Computed values

LaRu$_2$P$_2$ (I4/mmm, no. 139) was studied in optB86b-vdW, where its ΔH$_f$ equals -1.0 eV per atom. Within r2SCAN+D4, Bi$_2$S$_2$BrCl (P3m1, no. 156) is found to have a ΔH$_f$ of -0.7 eV per atom. Within r2SCAN, Li4BaSb2 (R-3m) is found to have a ΔH$_f$ of -0.9 eV per atom. Within r2SCAN+rVV10, TiVO$_2$(OH)$_4$ (C2, no. 5) is found to have a ΔH$_f$ of -2.0 eV per atom. Na$_2$ZnPCl (P6$_3$/mmc, no. 194) was studied in r2SCAN, where its ΔH$_f$ equals -1.2 eV per atom. Within rev-vdW-DF2, half-Heusler LiMgSb (F-43m) is found to have a ΔH$_f$ of -0.6 eV per atom. CsRbHfF$_6$ (F$\bar{4}$3m, no. 216) was studied in r2SCAN, where its ΔH$_f$ equals -3.7 eV per atom. Within r2SCAN, Ca$_2$NiCd (Cmcm, no. 63) is found to have a ΔH$_f$ of -0.2 eV per atom. Within r2SCAN, TlScO$_2$ (R$\bar{3}$m, no. 166) is found to have a ΔH$_f$ of -2.5 eV per atom. Within PBEsol, Ga$_2$SnSiS$_6$ (P1, no. 1) is found to have a ΔH$_f$ of -0.6 eV per atom. Within r2SCAN+rVV10, Rb$_2$KBi (P6$_3$/mmc, no. 194) is found to have a ΔH$_f$ of -0.5 eV per atom. Sc$_2$Zr$_2$OsPt$_3$ (Pn$\bar{3}$m, no. 224) was studied in r2SCAN, where its ΔH$_f$ equals -1.0 eV per atom. YCl$_3$ (P6$_3$/mcm, no. 193) was studied in vdW-DF-cx, where its ΔH$_f$ equals -2.4 eV per atom. Experiment gives YCl3 (C2/m) a formation enthalpy of -984 kJ/mol, or -2.55 eV/atom (298 K). Within r2SCAN, K3BaMgSi (P4/nmm) is found to have a ΔH$_f$ of -0.2 eV per atom. Within r2SCAN, Ba$_2$TiGeO$_6$ (Fm$\bar{3}$m, no. 225) is found to have a ΔH$_f$ of -2.9 eV per atom. Ga$_2$O$_3$ (Cc, no. 9) was studied in r2SCAN, where its ΔH$_f$ equals -2.1 eV per atom. Experiment gives Ga2O3 (β, C2/m) a formation enthalpy of -260.3 kcal/mol (298 K).